Simulation summary

Task: estimate the r2SCAN+rVV10 result for AgScI$_4$ (P2/m).
Answer: calculated band gap 1.11 eV

Task: estimate the r2SCAN meta-GGA result for BaRhAl$_4$Si$_2$ (P4/mmm).
Answer: calculated band gap 0.00 eV